Calculated properties

ωB97M-V//ωB97X-D3(BJ) gives gaseous Te(tBu)2 (name: bis(tert-butyl)tellurium) a Te 5p component of the MO hosting the attached electron after dissociation of the anion of 95 % and a root-mean-square radius of the orbital occupied by the excess electron in the dissociated anion of 1.9 angstrom.